Relaxed structures from a DFT study of interstitial O near the interface of amorphous Al2O3 on amorphous In3GaZn2O8

They can include metastable forms and reference structures, such as a clean host or a free molecule. Learned potentials proposed many of the starting structures, and made any amorphous part.

A periodic cell (Al52Ga10In30O159Zn20), relaxed in r2SCAN:
271
Lattice="11 0 0 0 11 0 0 0 26.1985" pbc="T T T"
O 7.558 9.559 0.23
O 0.306 10.138 0.166
In 8.181 3.468 0.448
In 2.408 3.615 0.544
O 5.545 7.36 0.698
Zn 3.573 0.358 0.76
Zn 6.955 0.312 0.854
O 3.178 5.552 0.95
O 6.105 2.938 1.116
O 9.265 5.096 1.067
Ga 5.945 5.587 1.103
In 3.418 7.664 1.083
O 1.246 7.841 1.133
In 9.385 9.113 1.095
In 0.126 6.045 1.387
Zn 10.98 2.378 1.643
O 9.128 2.143 1.718
O 4.286 4.873 1.65
O 3.244 9.741 1.781
O 3.288 2.016 1.918
Zn 1.289 9.784 1.943
O 1.027 3.895 2.25
O 9.495 7.483 2.411
O 5.85 0.084 2.474
O 0.848 0.771 2.592
O 8.872 10.474 2.632
In 5.331 2.124 2.814
O 6.661 5.724 2.817
Zn 8.591 5.689 2.788
O 3.95 7.271 3.12
Ga 2.342 1.523 3.477
Zn 8.886 2.69 3.547
Ga 10.329 0.051 3.587
Zn 4.27 5.259 3.598
O 0.616 6.485 3.586
In 4.329 9.468 3.581
O 0.284 9.424 3.669
O 7.177 1.949 3.968
O 9.498 4.445 4.062
Ga 10.262 7.733 4.124
In 7.285 10.701 4.181
O 3.551 0.364 4.305
O 4.795 3.527 4.263
In 0.706 4.416 4.295
Zn 2.346 7.119 4.262
O 6.178 8.926 4.281
O 10.068 1.493 4.642
In 6.541 6.92 4.662
O 1.806 2.574 4.896
O 2.706 5.296 4.855
O 8.638 7.125 5.04
O 3 8.694 5.226
Zn 1.25 9.483 5.398
O 8.896 10.15 5.595
In 6.351 2.863 5.664
O 6.935 4.995 5.721
O 10.926 8.075 5.914
O 6.377 0.484 6.02
Zn 4.335 0.494 6.069
In 9.04 4.937 6.112
In 3.155 3.885 6.233
O 0.195 4.827 6.304
O 5.176 6.879 6.273
In 9.194 1.023 6.514
Zn 1.2 1.589 6.531
O 4.536 2.364 6.64
O 8.162 2.928 6.786
In 8.965 8.394 6.883
O 1.208 10.655 6.883
Zn 0.461 6.545 7.073
In 3.929 8.228 7.132
Zn 5.903 5.446 7.34
O 10.641 2.008 7.522
O 4.329 10.273 7.62
O 9.434 6.392 7.682
O 2.148 2.819 7.764
O 1.841 7.743 7.887
O 7.209 8.701 7.981
In 6.468 10.727 8.017
O 4.202 4.703 8.095
Ga 0.974 9.451 8.227
O 8.394 0.524 8.418
In 4.023 2.524 8.722
O 10.219 9.115 8.786
O 5.975 1.688 8.934
In 7.802 2.752 8.884
O 6.861 4.805 8.945
In 0.405 2.999 9.129
O 4.414 8 9.249
Zn 8.677 5.575 9.272
O 9.467 3.826 9.74
Zn 2.309 7.481 9.834
In 6.594 8.135 9.913
O 1.845 9.627 9.855
In 3.984 10.085 9.869
O 3.288 1.054 10.018
In 4.843 5.194 10.069
In 9.28 0.065 10.221
O 6.108 10.179 10.189
Ga 10.186 8.028 10.344
O 10.885 1.313 10.392
O 1.847 3.731 10.418
O 8.531 7.179 10.423
O 0.557 6.885 10.638
Zn 1.528 0.412 10.678
O 4.647 3.239 10.735
Zn 5.968 1.619 10.934
O 7.968 1.657 10.906
O 3.225 6.293 11.076
O 6.04 6.48 11.176
O 9.87 9.491 11.523
Ga 3.017 2.741 11.584
In 9.24 2.947 11.885
In 1.44 5.297 11.875
O 3.744 9.524 12.006
Zn 7.887 6.372 12.158
O 2.115 1.285 12.334
In 4.506 7.47 12.308
O 10.842 4.01 12.467
O 7.969 4.523 12.632
O 5.302 1.226 12.69
O 6.259 8.575 12.681
Zn 5.516 10.342 12.794
O 2.904 4.067 12.866
O 10.013 1.379 13.295
Ga 9.92 8.949 13.306
O 8.704 7.549 13.511
Ga 0.834 1.436 13.603
In 2.454 9.463 13.633
O 0.621 8.366 13.728
O 3.394 7.53 14
O 0.921 5.651 14.059
Ga 5.888 2.039 14.206
Al 10.956 4.219 14.198
O 5.674 3.886 14.251
Al 7.512 4.202 14.304
Zn 3.838 4.473 14.387
O 7.7 2.402 14.47
In 7.135 8.519 14.582
O 1.298 10.935 14.564
O 6.343 10.466 14.671
O 0.918 2.861 14.754
O 9.386 9.909 14.821
Al 0.742 7.094 14.96
O 9.445 4.475 15.107
In 9.146 1.068 15.215
O 7.268 5.694 15.365
O 3.066 9.397 15.71
Al 3.63 7.645 15.845
O 5.232 1.577 15.931
O 4.029 5.776 15.894
O 10.2 7.257 15.869
O 5.607 7.686 15.927
Al 8.949 5.989 15.978
O 1.913 6.915 16.233
Al 6.134 0.071 16.29
O 2.989 3.536 16.282
Al 9.75 8.96 16.318
Al 1.812 10.527 16.256
Al 5.745 5.858 16.387
Al 1.213 2.648 16.522
O 8.065 8.447 16.626
O 10.373 2.062 16.706
Al 2.35 5.207 16.679
O 7.82 0.394 16.789
O 2.05 1.145 16.864
O 0.272 9.732 16.924
Al 4.516 2.875 16.951
O 0.62 4.343 17.008
O 5.704 4.19 17.223
Al 9.751 3.614 17.346
O 5.479 9.856 17.385
Al 6.508 8.28 17.481
O 8.862 5.199 17.567
O 8.013 2.913 17.795
O 3.84 7.763 17.855
O 6.578 6.421 17.964
Al 7.229 4.475 18.119
O 2.567 10.27 18.208
Al 7.889 1.26 18.327
Al 4.061 9.419 18.325
O 4.168 2.05 18.448
O 2.517 5.321 18.434
Al 2.506 1.15 18.699
Al 0.81 9.646 18.661
O 1.4 2.606 18.759
Al 2.671 6.983 18.927
O 6.433 0.657 19.145
Al 1.07 4.404 19.068
O 10.172 3.53 19.156
O 1.294 8.027 19.151
O 6.774 8.572 19.236
O 10.118 9.131 19.251
O 9.296 0.924 19.351
O 0.008 5.792 19.437
O 0.763 0.245 19.529
Al 10.852 1.889 19.504
Al 7.165 6.842 19.689
O 7.449 4.776 19.875
Al 9.39 5.078 19.915
Al 10.621 7.476 19.893
Al 5.03 1.599 19.96
O 8.879 6.852 20.01
O 4.481 9.407 20.119
Al 9.44 10.393 20.239
Al 6.331 10.042 20.258
O 3.286 0.937 20.403
O 3.384 6.813 20.529
O 1.801 4.344 20.886
O 5.885 6.439 20.877
O 5.843 2.89 20.975
O 7.926 10.249 21.034
O 0.411 1.945 21.244
Al 6.072 4.689 21.34
Al 4.77 7.816 21.268
Al 0.929 0.233 21.439
O 5.513 0.415 21.355
O 2.038 9.847 21.526
Al 3.745 10.533 21.455
O 9.76 4.692 21.61
Al 2.89 5.539 21.636
O 0.09 7.472 21.611
O 10.377 10.455 21.709
O 6.107 8.837 21.941
Al 1.328 3.135 22.08
O 4.314 4.641 22.234
Al 6.45 1.715 22.293
Al 1.644 8.187 22.376
Al 0.039 5.793 22.507
O 8.115 2.329 22.636
O 3.576 8.262 22.577
Al 7.5 9.611 22.618
O 1.818 6.332 22.793
Al 8.742 4.127 22.947
O 7.099 4.888 22.878
O 2.727 2.482 23.012
O 0.55 4.07 23.308
O 3.928 10.943 23.267
O 0.999 0.468 23.404
O 8.918 8.938 23.435
Al 10.385 10.033 23.397
O 6.965 0.111 23.508
Al 4.111 3.455 23.545
O 5.542 2.413 23.696
O 9.748 5.922 23.761
O 0.672 8.847 23.831
Al 2.624 0.915 23.864
Al 8.515 1.553 24.208
O 4.92 6.423 24.204
Al 4.072 7.91 24.212
Al 6.497 5.802 24.3
Al 5.366 10.796 24.301
Al 9.181 7.426 24.396
O 9.8 0.372 24.506
O 9.248 3.378 24.573
O 7.486 7.193 24.839
O 5.336 9.104 24.765
Al 10.945 3.899 24.936
Al 0.485 0.655 25.315
O 3.98 3.348 25.332
O 2.744 8.184 25.32
O 2.309 0.711 25.547
O 7.43 1.756 25.58
Al 5.617 2.464 25.619
Al 0.937 8.484 25.602
O 6.633 4.778 25.745
O 5.136 0.692 25.809
O 0.4 2.378 25.848
O 10.188 7.823 25.776
Al 6.514 8.32 25.813
O 0.887 4.98 25.923

A periodic cell (Al52Ga10In30O159Zn20), relaxed in r2SCAN:
271
Lattice="11 0 0 0 11 0 0 0 26.1985" pbc="T T T"
O 7.706 9.704 0.178
O 0.331 10.1 0.177
In 8.12 3.538 0.37
In 2.359 3.411 0.581
O 4.036 5.584 0.748
Zn 3.608 0.263 0.752
O 5.689 7.571 0.769
Ga 5.907 5.711 1.021
Zn 7.501 0.465 1.125
O 5.969 3.142 1.06
O 9.33 5 1.109
In 3.484 7.641 1.063
O 1.308 7.755 1.128
In 9.432 9.049 1.093
In 0.163 5.969 1.417
O 8.911 2.036 1.639
Zn 10.823 2.21 1.69
O 3.323 4.845 1.791
O 3.238 9.689 1.808
O 3.273 1.885 1.949
Zn 1.281 9.753 1.968
O 0.883 3.699 2.303
O 5.961 0.127 2.404
O 9.462 7.418 2.397
O 8.863 10.454 2.609
O 0.783 0.669 2.658
In 5.341 2.122 2.725
Zn 8.508 5.652 2.739
O 6.547 5.673 2.77
O 3.946 7.191 3.12
Ga 2.304 1.438 3.494
Zn 8.843 2.679 3.502
Zn 4.196 5.157 3.533
O 0.581 6.393 3.58
In 4.268 9.382 3.619
O 0.244 9.319 3.664
Ga 10.254 10.928 3.738
O 7.149 1.952 3.962
O 9.414 4.429 4.045
Ga 10.227 7.641 4.112
O 4.755 3.466 4.219
Zn 2.32 7.02 4.241
In 7.222 10.691 4.163
O 3.511 0.266 4.332
In 0.646 4.307 4.305
O 6.138 8.907 4.287
O 10.027 1.514 4.607
In 6.463 6.879 4.624
O 1.796 2.488 4.927
O 2.648 5.218 4.865
O 8.573 7.106 5.021
O 2.953 8.591 5.223
Zn 1.22 9.396 5.393
O 8.963 10.171 5.477
In 6.31 2.859 5.636
O 6.873 4.974 5.694
O 10.883 8.005 5.905
O 6.392 0.462 6.021
Zn 4.33 0.465 6.062
In 8.979 4.931 6.091
In 3.122 3.828 6.234
O 0.127 4.771 6.299
O 5.158 6.868 6.28
In 9.143 1.052 6.481
Zn 1.194 1.515 6.557
O 4.524 2.331 6.639
O 8.12 2.935 6.785
In 8.944 8.375 6.843
O 1.202 10.584 6.863
Zn 0.424 6.485 7.076
In 3.89 8.193 7.133
Zn 5.869 5.425 7.334
O 10.626 1.934 7.535
O 4.316 10.239 7.607
O 9.393 6.371 7.666
O 2.127 2.773 7.776
O 1.801 7.699 7.888
O 7.207 8.695 7.94
In 6.445 10.712 8.021
O 4.175 4.671 8.095
Ga 0.951 9.414 8.23
O 8.373 0.507 8.386
In 4.008 2.502 8.728
O 10.191 9.102 8.779
O 5.956 1.667 8.944
In 7.776 2.742 8.882
O 6.835 4.794 8.939
In 0.385 2.975 9.124
O 4.4 7.967 9.235
Zn 8.66 5.554 9.265
O 9.451 3.806 9.729
Zn 2.277 7.461 9.835
In 6.581 8.098 9.867
O 1.831 9.599 9.851
In 3.974 10.053 9.865
O 3.283 1.016 10.006
In 4.816 5.184 10.065
In 9.277 0.049 10.183
O 6.102 10.135 10.168
Ga 10.158 8.017 10.341
O 10.88 1.293 10.393
O 1.831 3.723 10.412
O 8.508 7.162 10.409
O 0.524 6.867 10.63
Zn 1.527 0.399 10.674
O 4.627 3.226 10.737
Zn 5.955 1.612 10.941
O 7.96 1.639 10.89
O 3.204 6.288 11.076
O 6.019 6.474 11.166
O 9.851 9.484 11.512
Ga 2.998 2.751 11.592
In 9.222 2.93 11.886
In 1.418 5.293 11.869
O 3.739 9.517 12.002
Zn 7.866 6.375 12.157
O 2.108 1.287 12.327
In 4.495 7.461 12.309
O 10.832 3.989 12.454
O 7.952 4.519 12.615
O 5.303 1.213 12.694
O 6.243 8.558 12.702
Zn 5.512 10.329 12.806
O 2.895 4.078 12.868
O 10.009 1.374 13.297
Ga 9.913 8.952 13.298
O 8.699 7.55 13.502
Ga 0.829 1.437 13.601
In 2.452 9.463 13.635
O 0.618 8.374 13.72
O 0.897 5.658 14.035
O 3.386 7.528 14.003
Ga 5.887 2.038 14.206
O 5.669 3.884 14.247
Al 10.944 4.218 14.183
Al 7.51 4.207 14.296
Zn 3.835 4.476 14.392
O 7.699 2.404 14.46
In 7.135 8.517 14.59
O 1.306 10.943 14.565
O 0.915 2.868 14.747
O 6.348 10.47 14.676
O 9.388 9.912 14.817
Al 0.74 7.096 14.948
O 9.43 4.484 15.073
In 9.143 1.072 15.218
O 7.261 5.704 15.354
O 3.067 9.4 15.709
Al 3.629 7.648 15.848
O 5.234 1.582 15.933
O 4.031 5.781 15.901
O 10.198 7.26 15.859
O 5.606 7.693 15.937
Al 8.948 5.989 15.961
O 1.909 6.912 16.223
Al 6.136 0.076 16.295
O 2.99 3.543 16.281
Al 9.755 8.963 16.314
Al 1.817 10.535 16.259
Al 5.748 5.867 16.392
Al 1.209 2.658 16.515
O 8.068 8.458 16.628
O 10.37 2.076 16.703
Al 2.35 5.212 16.687
O 7.822 0.405 16.794
O 2.043 1.155 16.868
O 0.275 9.736 16.923
Al 4.521 2.884 16.952
O 0.621 4.349 17.008
O 5.712 4.198 17.225
Al 9.754 3.619 17.366
O 5.482 9.863 17.39
O 8.863 5.202 17.548
Al 6.514 8.289 17.487
O 8.017 2.92 17.811
O 3.839 7.77 17.861
O 6.586 6.429 17.969
Al 7.236 4.487 18.125
O 2.573 10.277 18.203
Al 7.894 1.267 18.334
Al 4.067 9.427 18.333
O 4.17 2.059 18.448
O 2.519 5.329 18.443
Al 2.507 1.16 18.701
Al 0.816 9.654 18.66
O 1.406 2.621 18.773
Al 2.678 6.991 18.94
Al 1.073 4.415 19.083
O 6.436 0.665 19.15
O 10.176 3.541 19.169
O 1.3 8.036 19.151
O 6.786 8.583 19.24
O 10.128 9.141 19.257
O 9.307 0.933 19.35
O 0.007 5.802 19.435
O 0.777 0.26 19.523
Al 10.86 1.901 19.515
Al 7.177 6.853 19.695
O 7.464 4.794 19.88
Al 9.399 5.088 19.942
Al 10.632 7.486 19.9
Al 5.033 1.61 19.961
O 8.89 6.864 20.029
O 4.492 9.42 20.125
Al 9.452 10.405 20.243
Al 6.343 10.053 20.269
O 3.293 0.941 20.402
O 3.386 6.827 20.545
O 1.791 4.368 20.911
O 5.89 6.455 20.877
O 5.847 2.916 20.963
O 7.94 10.271 21.037
O 0.42 1.954 21.254
Al 4.783 7.834 21.273
Al 0.953 0.245 21.425
O 5.524 0.435 21.365
Al 6.079 4.711 21.353
O 2.048 9.856 21.526
Al 3.753 10.545 21.467
O 9.788 4.691 21.628
O 0.116 7.473 21.612
Al 2.896 5.555 21.657
O 10.401 10.477 21.701
O 6.13 8.857 21.939
Al 1.318 3.151 22.101
Al 6.457 1.755 22.28
O 4.319 4.657 22.251
Al 1.662 8.195 22.384
Al 0.057 5.802 22.525
O 3.595 8.291 22.578
Al 7.526 9.631 22.626
O 8.115 2.365 22.652
O 1.832 6.346 22.821
O 7.118 4.934 22.876
O 2.717 2.473 23.002
Al 8.757 4.152 22.974
O 3.927 10.956 23.269
O 1 0.451 23.431
O 0.561 4.075 23.354
O 8.97 8.979 23.413
Al 10.433 10.073 23.396
O 7.009 0.155 23.51
Al 4.094 3.456 23.546
O 5.53 2.42 23.682
O 9.751 5.948 23.758
O 0.693 8.845 23.839
Al 2.628 0.924 23.893
Al 8.457 1.518 24.21
O 4.951 6.489 24.215
Al 4.127 7.986 24.213
Al 6.546 5.913 24.273
Al 5.386 10.866 24.296
Al 9.223 7.474 24.375
O 9.797 0.39 24.522
O 9.257 3.41 24.596
O 5.395 9.173 24.739
O 7.516 7.324 24.798
Al 10.962 3.883 24.987
Al 0.475 0.641 25.337
O 3.927 3.321 25.315
O 2.795 8.236 25.328
O 2.288 0.754 25.584
O 7.375 1.809 25.578
Al 5.556 2.434 25.623
Al 0.979 8.457 25.605
O 6.742 4.955 25.735
O 5.05 0.727 25.772
O 10.239 7.781 25.775
Al 6.606 8.484 25.817
O 0.344 2.345 25.917
O 0.988 4.91 25.982

A periodic cell (Al52Ga10In30O159Zn20), relaxed in r2SCAN:
271
Lattice="11 0 0 0 11 0 0 0 26.1985" pbc="T T T"
O 7.706 9.704 0.177
O 0.331 10.1 0.177
In 8.12 3.538 0.37
In 2.359 3.411 0.581
O 4.037 5.584 0.748
Zn 3.609 0.263 0.752
O 5.69 7.572 0.769
Ga 5.907 5.712 1.021
Zn 7.501 0.465 1.125
O 5.97 3.143 1.059
O 9.33 5 1.109
In 3.484 7.641 1.062
O 1.308 7.755 1.128
In 9.433 9.049 1.093
In 0.163 5.97 1.416
O 8.911 2.036 1.639
Zn 10.824 2.21 1.691
O 3.324 4.845 1.791
O 3.238 9.689 1.808
O 3.273 1.885 1.949
Zn 1.281 9.753 1.968
O 0.883 3.698 2.303
O 5.962 0.128 2.404
O 9.462 7.418 2.397
O 8.863 10.454 2.609
O 0.783 0.669 2.658
In 5.341 2.123 2.725
Zn 8.508 5.652 2.739
O 6.547 5.673 2.77
O 3.946 7.191 3.12
Ga 2.304 1.437 3.494
Zn 8.843 2.679 3.502
Zn 4.196 5.158 3.533
O 0.582 6.393 3.579
In 4.268 9.382 3.619
O 0.244 9.319 3.664
Ga 10.253 10.928 3.738
O 7.15 1.953 3.962
O 9.414 4.429 4.045
Ga 10.227 7.641 4.111
O 4.755 3.466 4.219
Zn 2.32 7.02 4.241
In 7.222 10.691 4.163
O 3.51 0.265 4.332
In 0.646 4.307 4.305
O 6.138 8.907 4.287
O 10.028 1.514 4.607
In 6.464 6.88 4.624
O 1.797 2.488 4.927
O 2.648 5.218 4.865
O 8.574 7.106 5.021
O 2.953 8.591 5.223
Zn 1.22 9.396 5.393
O 8.964 10.172 5.476
In 6.31 2.859 5.635
O 6.874 4.974 5.694
O 10.883 8.005 5.905
O 6.392 0.462 6.021
Zn 4.33 0.466 6.062
In 8.979 4.931 6.091
In 3.122 3.828 6.234
O 0.127 4.771 6.298
O 5.158 6.868 6.28
In 9.144 1.053 6.481
Zn 1.194 1.515 6.556
O 4.525 2.331 6.639
O 8.12 2.936 6.785
In 8.944 8.375 6.842
O 1.202 10.584 6.863
Zn 0.424 6.485 7.076
In 3.89 8.193 7.133
Zn 5.869 5.425 7.333
O 10.626 1.935 7.535
O 4.317 10.238 7.607
O 9.393 6.371 7.666
O 2.127 2.773 7.776
O 1.801 7.699 7.888
O 7.208 8.695 7.939
In 6.445 10.712 8.021
O 4.175 4.671 8.095
Ga 0.951 9.414 8.23
O 8.374 0.507 8.385
In 4.008 2.502 8.728
O 10.191 9.102 8.779
O 5.957 1.667 8.944
In 7.776 2.742 8.882
O 6.835 4.795 8.938
In 0.385 2.975 9.124
O 4.4 7.967 9.235
Zn 8.66 5.554 9.265
O 9.451 3.807 9.729
Zn 2.278 7.461 9.835
In 6.581 8.098 9.867
O 1.831 9.599 9.851
In 3.975 10.053 9.864
O 3.284 1.016 10.005
In 4.816 5.184 10.065
In 9.278 0.049 10.183
O 6.103 10.135 10.168
Ga 10.158 8.017 10.341
O 10.881 1.292 10.392
O 1.831 3.723 10.412
O 8.508 7.162 10.409
O 0.524 6.867 10.63
Zn 1.528 0.399 10.674
O 4.627 3.226 10.737
Zn 5.955 1.613 10.941
O 7.96 1.639 10.889
O 3.204 6.288 11.076
O 6.019 6.474 11.165
O 9.851 9.484 11.511
Ga 2.998 2.752 11.592
In 9.222 2.931 11.886
In 1.418 5.293 11.869
O 3.739 9.517 12.002
Zn 7.866 6.375 12.157
O 2.108 1.287 12.327
In 4.496 7.461 12.309
O 10.833 3.99 12.454
O 7.952 4.519 12.615
O 5.303 1.214 12.694
O 6.243 8.558 12.702
Zn 5.512 10.33 12.806
O 2.896 4.079 12.868
O 10.009 1.374 13.297
Ga 9.913 8.952 13.298
O 8.699 7.55 13.502
Ga 0.83 1.437 13.601
In 2.452 9.463 13.635
O 0.618 8.374 13.72
O 0.898 5.658 14.035
O 3.386 7.528 14.003
Ga 5.887 2.038 14.206
O 5.669 3.885 14.247
Al 10.945 4.218 14.183
Al 7.51 4.208 14.296
Zn 3.835 4.476 14.392
O 7.699 2.405 14.459
In 7.135 8.517 14.59
O 1.306 10.943 14.565
O 0.915 2.868 14.747
O 6.348 10.47 14.676
O 9.388 9.912 14.817
Al 0.74 7.096 14.948
O 9.43 4.485 15.072
In 9.143 1.072 15.218
O 7.261 5.705 15.354
O 3.067 9.401 15.708
Al 3.629 7.649 15.848
O 5.234 1.582 15.933
O 4.031 5.781 15.901
O 10.198 7.26 15.859
O 5.606 7.694 15.937
Al 8.948 5.989 15.961
O 1.909 6.913 16.223
Al 6.136 0.077 16.295
O 2.991 3.543 16.281
Al 9.755 8.963 16.313
Al 1.817 10.535 16.259
Al 5.748 5.867 16.392
Al 1.209 2.658 16.515
O 8.068 8.459 16.628
O 10.37 2.076 16.703
Al 2.35 5.213 16.687
O 7.822 0.405 16.794
O 2.043 1.156 16.868
O 0.275 9.737 16.922
Al 4.521 2.885 16.952
O 0.621 4.349 17.008
O 5.712 4.198 17.225
Al 9.754 3.619 17.366
O 5.482 9.863 17.39
O 8.863 5.202 17.548
Al 6.514 8.289 17.487
O 8.017 2.921 17.811
O 3.839 7.77 17.861
O 6.586 6.43 17.969
Al 7.236 4.487 18.125
O 2.573 10.278 18.203
Al 7.894 1.267 18.334
Al 4.067 9.427 18.333
O 4.17 2.059 18.448
O 2.519 5.329 18.443
Al 2.507 1.16 18.701
Al 0.816 9.655 18.66
O 1.406 2.622 18.773
Al 2.678 6.991 18.94
Al 1.074 4.415 19.083
O 6.437 0.666 19.15
O 10.176 3.541 19.169
O 1.3 8.036 19.151
O 6.786 8.583 19.24
O 10.128 9.141 19.256
O 9.307 0.933 19.35
O 0.007 5.802 19.435
O 0.777 0.261 19.523
Al 10.86 1.901 19.515
Al 7.177 6.854 19.695
O 7.464 4.795 19.88
Al 9.399 5.089 19.942
Al 10.632 7.486 19.899
Al 5.033 1.61 19.961
O 8.89 6.864 20.029
O 4.492 9.42 20.125
Al 9.452 10.405 20.243
Al 6.343 10.054 20.269
O 3.293 0.942 20.402
O 3.386 6.828 20.544
O 1.791 4.369 20.911
O 5.89 6.455 20.877
O 5.847 2.916 20.963
O 7.94 10.272 21.037
O 0.42 1.954 21.253
Al 4.783 7.835 21.273
Al 0.953 0.246 21.425
O 5.524 0.436 21.365
Al 6.079 4.711 21.353
O 2.048 9.856 21.526
Al 3.753 10.545 21.467
O 9.788 4.692 21.628
O 0.116 7.474 21.612
Al 2.896 5.555 21.657
O 10.401 10.477 21.701
O 6.13 8.858 21.939
Al 1.318 3.151 22.101
Al 6.457 1.755 22.28
O 4.319 4.658 22.251
Al 1.663 8.196 22.384
Al 0.057 5.802 22.524
O 3.595 8.291 22.578
Al 7.526 9.632 22.626
O 8.116 2.366 22.652
O 1.832 6.346 22.821
O 7.119 4.934 22.876
O 2.717 2.473 23.002
Al 8.757 4.153 22.974
O 3.927 10.957 23.269
O 1 0.451 23.431
O 0.561 4.075 23.354
O 8.97 8.98 23.413
Al 10.433 10.073 23.396
O 7.009 0.156 23.51
Al 4.094 3.457 23.546
O 5.531 2.42 23.681
O 9.75 5.948 23.758
O 0.693 8.845 23.839
Al 2.628 0.924 23.893
Al 8.458 1.519 24.21
O 4.952 6.489 24.216
Al 4.127 7.986 24.213
Al 6.546 5.914 24.273
Al 5.386 10.866 24.296
Al 9.223 7.474 24.375
O 9.797 0.39 24.522
O 9.258 3.41 24.596
O 5.395 9.174 24.739
O 7.516 7.325 24.798
Al 10.962 3.883 24.987
Al 0.475 0.641 25.337
O 3.927 3.321 25.315
O 2.795 8.236 25.328
O 2.288 0.753 25.584
O 7.375 1.809 25.578
Al 5.556 2.434 25.623
Al 0.979 8.457 25.605
O 6.743 4.956 25.735
O 5.05 0.727 25.772
O 10.239 7.78 25.775
Al 6.606 8.485 25.817
O 0.344 2.345 25.917
O 0.988 4.91 25.982
